Calculated properties

a-InGaZnO4 model prepared by cooling at 270 K/ps, In atom (bonded to 5 O at 2.02 to 2.31 Å), quenched sample no. 7, free of defects by LAK on r2SCAN geometries (remark: such values missed their lab check, which had only other elements; a learned potential made the glass) → ¹¹⁵In quadrupolar coupling constant C_Q -273 MHz
cubic Si (elemental silicon) [Fd-3m], Si primary knock-on atom (PKA), PKA coordinated by 4 Si, 144-atom supercell, 0 K, recoil direction [-0.04 -0.73 1], 35° from the direction to a bonded neighbor, impact parameter 0.6 Å with the Si atom 3.8 Å ahead, single trajectory, PKA energy 27.1 eV by r2SCAN molecular dynamics → time of maximum potential energy 102.3 fs, distance between the recoiling atom and its original site at the time of maximum PE 4.85 angstrom, minimum Si–Si pair separation r_min attained in the simulation box 1.69 angstrom
As in place of one Si atom 0.6 Å below the Co/Si-terminated CoSi(100) surface by rev-vdW-DF2 → signed vertical distance of As above the clean slab's top atoms -0.34 angstrom, As displacement from the ideal lattice site 0.31 angstrom, As–Co NN distance 2.26 angstrom, As–Si NN distance 2.70 angstrom, net Bader charge of As -0.10 e, max. host atom displacement 0.08 angstrom
Ge monolayer on Si(001)-(2×1), bare except at the reaction site, reaction SiCl2* → SiCl* + Cl* (decomposition of an adsorbed fragment; the group's Cl moves to a surface Ge atom that is two bonds from its site) bridging the two atoms of one dimer (Ge and Ge), surface supercell of 2.36 nm² by r2SCAN+rVV10 → ΔZPE‡ -0.02 eV, zero-point vibrational contribution to the energy of reaction -0.01 eV
freestanding GaN thin film with (11-20) orientation and 10 cation layers derived from the wurtzite structure (P63mc), with 4 adsorbed H2O per face in a 29 Å² surface unit cell by r2SCAN+rVV10 (remark: not checked against measurements) → average bond length d_avg between surface NH2 and its 2 coordinating cations 1.96 angstrom, Bader group charge averaged over surface NH2 species with 2-fold cation coordination -0.47 e, mean Bader charge of surface NH3 species with no bonded cation neighbors 0.04 e, ⟨d_M–O⟩ for surface μ_2-O 1.83 angstrom, mean QTAIM charge of surface O with 2 nearest-neighbour cations -1.29 e, ⟨d_M–O⟩ for surface μ_3-O 1.90 angstrom
gas-phase reaction WO2HF → WO2 + HF by PBE0-D3(BJ) (remark: not checked against measurements; the saddle lies below the separated products) → ΔH‡_298K for a single step 322.9 kJ mol⁻¹, ΔS^‡ for one step at 298 K, 1 bar 9 J/(mol K)
clean Ru(0001), C atom (in CH3; bonded to 3 H, and to 3 Ru of the surface) of the adsorbed product of the step InMe3 → InMe2* + Me*, adsorbed at a surface density of 0.99 × 10¹⁴ per cm² by RPBE ΔSCF on r2SCAN+rVV10 geometries (remark: its lab check passed, but had no case like this; the product may have lower forms) → BE(C 1s) relative to the Fermi edge with single-line experimental calibration 284.19 eV
interstitial-type H defect near the boundary of non-crystalline HfO2 on non-crystalline InGaZnO4, 5.8 Å from interface 2 in a-InGaZnO4, bonded to 1 O for q = +1 and to 1 O for q = -1 by hybrid DFT (HSE06) (remark: one site in one model) → spin-only total magnetic moment of the supercell, charge state +1 0.00 Bohr magnetons, shortest bond length of the H atom, to O, charge state +1 0.974 angstrom, net atomic charge on the H atom from IAO population analysis, charge state +1 0.37 e
cassiterite (tin(IV) oxide), vacancy–F complex (V_O–F_O), ground-state configuration in each charge state by hybrid DFT (HSE06) (remark: the pair may not be bound; not checked against measurements) → ΔE_form at ε_vol = -1.5% (hydrostatic), q = +3, E_F at VBM 42 meV, ΔE_form at ε_vol = +1.5% (hydrostatic), q = +3, E_F at VBM -60 meV, change in defect formation energy at -2% biaxial strain in the (001) plane for charge state +3, with the Fermi level at the VBM -118 meV, change in defect formation energy at +2% biaxial strain in the (001) plane for charge state +3, with the Fermi level at the VBM -36 meV, formation energy at -1% strain under [100] uniaxial stress relative to the unstrained crystal, charge state +3, energetically most favourable orientation, Fermi level at the valence band maximum -16 meV, formation energy at +1% strain under [100] uniaxial stress relative to the unstrained crystal, charge state +3, energetically most favourable orientation, Fermi level at the valence band maximum -7 meV
tetragonal (P42/nmc) Hf0.5Zr0.5O2 with Se on 3.12% of the anion sites, 0 GPa, Hf16Zr16O62Se2 quasirandom supercell, single configuration by DFT (r2SCAN) (remark: the same calculation in r2SCAN+rVV10 missed its lab check; the tetragonal cell is distorted, and is tetragonal only on average; functionals disagree widely) → mean static dielectric constant at fixed strain 41.8, lowest eigenvalue of the clamped static dielectric tensor 20.1, median principal value of the static relative permittivity tensor, constant strain 31.5, maximum principal static dielectric constant, strain-clamped 73.9
tetragonal Re2Al [I4/mmm], V_ReV_Al by RPBE (remark: the same calculation in r2SCAN missed its lab check on diffusion in compounds) → effective formation energy at 300 °C and exact stoichiometry 4.97 eV
bare (001) face of TiSi2 in the C54 structure (Strukturbericht notation), reaction C4H10O3P* → C4H10O2P* + O* at a full inhibitor layer of butylphosphonic acid (bound by BuPO3H2 → PC4H10O3* + H*; 3.8 per nm²), supercell area of 1.57 nm² by transition-state theory on r2SCAN+rVV10 (remark: this method missed its lab check on layers' densities and losses; a higher saddle may lie on the way; the slab has a lower form) → Arrhenius E_a of the forward reaction at 250 °C 1.73 eV, log10 A_fwd (pre-exponential in s⁻¹, T = 250 °C) 13.3, log10 of the forward rate coefficient in s⁻¹ at 250 °C -3.3, base-10 logarithm of the per-site forward rate in s⁻¹ at 250 °C, assuming no reverse reaction -3.3
an O vacancy with added 2 H near the interface of amorphous Al2O3 on amorphous In3GaZn2O8, 2.6 Å into the amorphous In3GaZn2O8 from interface 1 by hybrid DFT (HSE06) (remark: one site in one model; the passivant doesn't stay bonded at the defect) → spin-only total magnetic moment of the supercell, charge state +3 1 Bohr magnetons, largest Hirshfeld atomic magnetic moment, on In, in charge state +3 0.53 Bohr magnetons
D513 Cu2Al3(11-20) with one adsorbed N atom per cell, 142 Å² surface cell by PBEsol + Boltzmann transport (remark: the same calculation in r2SCAN missed its lab check on pure metals; a wider cell would probably scatter more) → surface diffuseness 1 − p (0 = fully specular) 0.577, (ρ_film − ρ_0)·t/2 for a thick film with two identical surfaces, averaged over current directions 15.54 μΩ cm nm, one surface's contribution to (ρ − ρ_0)d in a thick film with current along [0001] 19.12 μΩ cm nm, one surface's contribution to (ρ − ρ_0)d in a thick film with current along [1-100] 11.92 μΩ cm nm, σ_diff per defect 42.7 Å², surface-defect resistivity increase times thickness, referred to the clean surface, per 1 nm⁻² of defects 11.50 μΩ cm nm
alpha-tin(II) oxide [P4/nmm], P at the O position, μ_i = μ_i(pure element) for every species by r2SCAN+rVV10 with HSE06 band edges (remark: an unsure finite-size correction; not converged with the cell's size; not checked against measurements) → energy of defect formation with the Fermi level at the gap centre 5.03 eV, most stable charge state with the Fermi level at midgap -1 e
Ca2In [Pnma], r2SCAN structure, axes b < a < c by hybrid DFT (HSE06) → product of bulk resistivity and electron mean free path for current along a, with constant mean free path 34.3 ×10⁻¹⁶ Ω m², ρ₀λ product along b (constant mean free path approximation) 38.7 ×10⁻¹⁶ Ω m², ρ₀λ product along c (constant mean free path approximation) 63.2 ×10⁻¹⁶ Ω m², resistivity × mean free path (constant MFP, based on direction-averaged conductivity) 42.3 ×10⁻¹⁶ Ω m²
amorphous ternary oxide containing indium and gallium in a mole ratio of 1 to 1, O atom (bonded to 2 In and 1 Ga; 3.91 Å from the defect) at an O vacancy holding two H (charge 0; as two H on metals; the missing O was bonded to 1 In and 2 Ga; nearest metals Ga at 1.9 Å, Ga at 2.0 Å, In at 2.2 Å, In at 3.2 Å and Ga at 3.2 Å) by DFT (r2SCAN) (remark: such values missed their lab check; a learned potential made the glass) → C_Q(¹⁷O) 5.09 MHz, η (EFG) 0.54
gaseous SnMe3(CH2tBu), name: trimethyl(neopentyl)tin by binary-encounter-Bethe (BEB) theory on Hartree-Fock orbitals with an ωB97M-V threshold (remark: not checked against measurements) → total ionization cross section at an incident electron energy of 70 eV 26.0 Å², total ionization cross section at an incident electron energy of 100 eV 25.1 Å², total ionization cross section at an incident electron energy of 200 eV 19.6 Å², total ionization cross section at an incident electron energy of 500 eV 11.3 Å², total ionization cross section at an incident electron energy of 1000 eV 6.80 Å²
hydroxylated α-Al2O3(0001) at 15.3 bridging OH per 100 Å², after replacing 10.2 OH per 100 Å² by F, removal of one surface atom as AlF3(g), cell area 1.37 nm² by rev-vdW-DF2//r2SCAN+rVV10 (remark: not checked against measurements; an upper bound) → minimum removal energy over the sites sampled, any ligands coming from the surface 3.98 eV
[Cu(H2O)6]²⁺ + C2H3N3 ⇌ [Cu(C2H3N3)(H2O)5]²⁺ + H2O in water, ligand, in any protonation state: 1,2,4-triazole by r2SCAN-D4/SMD//B3LYP-D4 with 12 explicit outer waters (remark: the same calculation in ωB97M-V/SMD missed its lab check; the method's mean absolute error on like measurements is 1.9 log units) → log K for binding at 25 °C 3.4
gas-phase reaction Si(nPr)F3 → SiHF3 + propene by PBE0-D3(BJ) (remark: not checked against measurements) → reaction enthalpy ΔH_r at T = 298 K 145.2 kJ mol⁻¹, molar reaction entropy Δ_rS_m at 298 K and 1 bar 162 J/(mol K)
the reaction Al(N(CH3)2)2(iPr-amd)* → Al(N(CH3)2)(iPr-amd)* + N(CH3)2* on Al-terminated θ-CuAl2(001), iPr-amd: N,N'-diisopropylacetamidinate by harmonic transition-state theory on r2SCAN+rVV10//rev-vdW-DF2 (remark: the same calculation in rev-vdW-DF2 missed its lab check on barriers) → lg(k_fwd/s⁻¹) at 200 °C 3.6, lg(k_fwd/s⁻¹) at 300 °C 5.3, lg(k_fwd/s⁻¹) at 400 °C 6.4, log10 of the reverse rate coefficient in s⁻¹ per surface site at 300 °C, for unit coverages of the reacting species 1.6, log10 of the reactive sticking coefficient at 300 °C 0.0
2H-MoSe2 (P63/mmc) substitutionally doped with arsenic to 5.0×10²⁰ cm⁻³ (1.56% of the selenium sites), bulk layered host at its undoped r2SCAN+rVV10 lattice constants, regularly spaced neutral dopants, without spin-orbit effects by LAK on r2SCAN+rVV10 geometries (remark: not checked against measurements) → number of free holes contributed by each dopant atom 1
clean Cu(111), reaction RuCp2 → C10H9Ru* + H* (by C-H scission; RuCp2 = bis(cyclopentadienyl)ruthenium) at a full inhibitor layer of ethanol (bound by EtOH → C2H5O* + ½ H2; 4.7 per nm²), supercell area of 1.48 nm² by r2SCAN+rVV10 (remark: not checked against measurements; an unconfirmed saddle; the inhibitors move aside, over an unknown barrier) → ΔE_TS (vs. separated reactants) 1.11 eV, barrier height measured from the adsorbed state 1.66 eV, ΔE_TS, inhibited minus uninhibited surface, each at its best site 0.89 eV